First-principles data

Q: What does r2SCAN on HSE06 geometries give for the Sc-vacancy pair (ScHf–VO) in m-HfO₂ (charge +2, spin 1/2, on the O site with 3 Hf at a mean 2.08 Å, about C1 symmetry, nucleus: O with 2 Hf at 2.04 to 2.16 Å and 1 Sc at 2.10 Å, 2.53 Å from the atom with the most spin) (remark: in a test radical the isotropic part was over 25% off the all-electron value)?
A: The a_iso(¹⁷O) is -27.6 MHz and the A_dip(¹⁷O) (A∥ = A_iso + 2A_dip) is -22.8 MHz.

Q: What does hybrid DFT (HSE06) give for the Ge-O pair (Ge_{Ga}–Oᵢ) in β-Ga₂O₃ (charge 0, spin 1/2, on the Ga site with 4 O at a mean 1.84 Å, about C1 symmetry, nucleus: O with 1 Ge at 1.80 Å and 2 Ga at 1.92 to 1.94 Å, 2.47 Å from the atom with the most spin) (remark: this charge is never the stable one)?
A: The a_iso(¹⁷O) is -9.79 MHz, the A_dip(¹⁷O) (A∥ = A_iso + 2A_dip) is -5.18 MHz, the ¹⁷O quadrupole coupling constant is 6.46 MHz, the quadrupole asymmetry parameter is 0.56, the atomic spin population (Voronoi partitioning) is 0.026 electrons and the s-orbital spin population in the atom's PAW sphere is 0.001 electrons.

Q: What does r2SCAN on HSE06 geometries give for Mo on Ti's site in tetragonal SrTiO3 in I4/mcm (charge +1, spin 1/2, about C1 symmetry, nucleus: O with 1 Mo at 1.94 Å, 1 Ti at 2.02 Å and 2 Sr at 2.72 to 2.76 Å, 1.94 Å from the atom with the most spin) (remark: some of the distortion may be the host's own; in a test radical the isotropic part was over 25% off the all-electron value)?
A: The a_iso(¹⁷O) is -4.25 MHz and the A_dip(¹⁷O) (A∥ = A_iso + 2A_dip) is -7.48 MHz.

Q: What does DD-PBE0 on HSE06 geometries give for the Mg-N pair (MgAl–NO) in α-Al₂O₃ (charge 0, spin 1, about C1 symmetry, nucleus: O with 4 Al at 1.85 to 2.01 Å, 2.63 Å from the atom with the most spin)?
A: The a_iso(¹⁷O) is -5.12 MHz, the A_dip(¹⁷O) (A∥ = A_iso + 2A_dip) is -4.04 MHz, the ¹⁷O quadrupole coupling constant is 2.04 MHz and the atomic spin population (Voronoi partitioning) is 0.040 electrons.

Task: estimate the hybrid DFT (HSE06) result for Y at the Hf position (YHf) in HfZrO₄ in Pc (polar orthorhombic phase, Hf and Zr in alternate (001) planes, charge +1, spin 1, about C1 symmetry, nucleus: O with 2 Hf at 2.14 to 2.20 Å, 1 Zr at 2.32 Å and 1 O at 2.36 Å, with the most spin) (remark: a lower, rearranged state exists; the defect's images may have set the spin's place).
Answer: a_iso(¹⁷O) -27.3 MHz, A_dip(¹⁷O) (A∥ = A_iso + 2A_dip) -49.6 MHz, ¹⁷O quadrupole coupling constant -10.1 MHz, quadrupole asymmetry parameter 0.03, atomic spin population (Voronoi partitioning) 0.643 electrons and s-orbital spin population in the atom's PAW sphere 0.011 electrons

Task: estimate the DD-PBE0 on HSE06 geometries result for Fe at the Hf position (FeHf) in hafnon (HfSiO₄) (charge +1, spin 7/2, about C1 symmetry, nucleus: O with 1 Si at 1.69 Å and 1 Fe at 2.12 Å, 2.12 Å from the atom with the most spin).
Answer: a_iso(¹⁷O) -18.9 MHz, A_dip(¹⁷O) (A∥ = A_iso + 2A_dip) -13.5 MHz, ¹⁷O quadrupole coupling constant -10.3 MHz and atomic spin population (Voronoi partitioning) 0.726 electrons

Q: What does r2SCAN on HSE06 geometries give for the Al-S pair (AlSi–SO) in low quartz (SiO₂) (charge +2, spin 1/2, about C1 symmetry, nucleus: O with 1 Si at 1.61 Å and 1 Al at 1.68 Å, 2.82 Å from the atom with the most spin) (remark: in a test radical the isotropic part was over 25% off the all-electron value)?
A: The a_iso(¹⁷O) is -16.3 MHz and the A_dip(¹⁷O) (A∥ = A_iso + 2A_dip) is -6.38 MHz.

Task: estimate the PBEsol on HSE06 geometries result for Zn on Ge's site in rutile GeO2 in P42/mnm (charge +1, spin 3/2, about C2h symmetry, nucleus: O with 3 Ge at 1.88 to 1.90 Å, 4.8 Å from the atom with the most spin, mean of 2 alike) (remark: another electronic state than HSE06's; not a gapped ground state in this method).
Answer: a_iso(¹⁷O) -0.75 MHz, A_dip(¹⁷O) (A∥ = A_iso + 2A_dip) -0.84 MHz, ¹⁷O quadrupole coupling constant 7.56 MHz and atomic spin population (Voronoi partitioning) 0.026 electrons

Task: estimate the PBEsol on HSE06 geometries result for the Al-Ge pair (AlY–GeY) in cubic Y₂O₃ (charge 0, spin 1/2, on the Y site with 6 O at a mean 2.28 Å and the Y site with 6 O at a mean 2.28 Å, about C1 symmetry, nucleus: O with 1 Ge at 1.89 Å and 3 Y at 2.37 to 2.47 Å, 1.89 Å from the atom with the most spin) (remark: this charge is never the stable one).
Answer: a_iso(¹⁷O) -59.1 MHz, A_dip(¹⁷O) (A∥ = A_iso + 2A_dip) -15.2 MHz, ¹⁷O quadrupole coupling constant -4.67 MHz and atomic spin population (Voronoi partitioning) 0.104 electrons

Task: estimate the DD-PBE0 on HSE06 geometries result for Li on Mg's site next to Li on Mg's site in MgO in Fm-3m (charge -1, spin 1/2, about C2v symmetry, nucleus: O with 4 Mg at 2.09 to 2.13 Å and 2 Li at 2.33 to 2.34 Å, with the most spin) (remark: HSE06, which gave the structure, may spread the hole too far).
Answer: a_iso(¹⁷O) -44.5 MHz, A_dip(¹⁷O) (A∥ = A_iso + 2A_dip) -120 MHz, ¹⁷O quadrupole coupling constant -15.8 MHz and atomic spin population (Voronoi partitioning) 0.798 electrons

Task: estimate the PBEsol on HSE06 geometries result for N on O's site next to a vacancy of In in bixbyite In2O3 in Ia-3 (charge +1, spin 1/2, on the In site with 6 O at a mean 2.19 Å, about C1 symmetry, nucleus: O with 1 N at 1.36 Å and 2 In at 2.30 to 2.33 Å, 1.36 Å from the atom with the most spin, mean of 2 alike) (remark: this charge is never the stable one).
Answer: a_iso(¹⁷O) -4.93 MHz, A_dip(¹⁷O) (A∥ = A_iso + 2A_dip) -19.7 MHz, ¹⁷O quadrupole coupling constant -10.2 MHz and atomic spin population (Voronoi partitioning) 0.116 electrons

Task: estimate the r2SCAN on HSE06 geometries result for the C-Sc pair (CO–ScZr) in monoclinic ZrO₂ in P2₁/c (charge 0, spin 1/2, on the O site with 3 Zr at a mean 2.09 Å, about C1 symmetry, nucleus: O with 1 C at 1.41 Å, 1 Sc at 2.12 Å and 2 Zr at 2.14 to 2.76 Å, 1.41 Å from the atom with the most spin) (remark: this charge is never the stable one; in a test radical the isotropic part was over 25% off the all-electron value).
Answer: a_iso(¹⁷O) -18.9 MHz and A_dip(¹⁷O) (A∥ = A_iso + 2A_dip) -14.1 MHz

Task: estimate the r2SCAN on HSE06 geometries result for the Ta-vacancy pair (TaSn–VSn) in rutile SnO₂ (charge -2, spin 1/2, about C1 symmetry, nucleus: O with 3 Sn at 2.07 to 2.08 Å, 2.63 Å from the atom with the most spin) (remark: in a test radical the isotropic part was over 25% off the all-electron value).
Answer: a_iso(¹⁷O) -15.8 MHz and A_dip(¹⁷O) (A∥ = A_iso + 2A_dip) -14.5 MHz

Q: What does DD-PBE0 on HSE06 geometries give for Mn at the La position (MnLa) in hexagonal La₂O₃ (charge 0, spin 2, about C1 symmetry, nucleus: O with 3 La at 2.28 to 2.34 Å, 3.15 Å from the atom with the most spin)?
A: The a_iso(¹⁷O) is -1.59 MHz, the A_dip(¹⁷O) (A∥ = A_iso + 2A_dip) is -0.76 MHz, the ¹⁷O quadrupole coupling constant is 1.08 MHz and the atomic spin population (Voronoi partitioning) is 0.014 electrons.

Q: What does r2SCAN on HSE06 geometries give for Pd on Zn's site in wurtzite ZnO in P63mc (charge 0, spin 1, about Cs symmetry, nucleus: O with 3 Zn at 1.97 Å and 1 Pd at 2.14 Å, 2.14 Å from the atom with the most spin, mean of 2 alike) (remark: in a test radical the isotropic part was over 25% off the all-electron value)?
A: The a_iso(¹⁷O) is -38.5 MHz and the A_dip(¹⁷O) (A∥ = A_iso + 2A_dip) is -13.8 MHz.

Task: estimate the r2SCAN on HSE06 geometries result for F on O's site next to La on Zr's site in ZrSiO4 in I41/amd (charge -1, spin 1/2, about Cs symmetry, nucleus: O with 1 Si at 1.60 Å and 2 Zr at 2.14 to 2.21 Å, 2.14 Å from the atom with the most spin) (remark: this charge is never the stable one; in a test radical the isotropic part was over 25% off the all-electron value).
Answer: a_iso(¹⁷O) 2.47 MHz and A_dip(¹⁷O) (A∥ = A_iso + 2A_dip) -1.74 MHz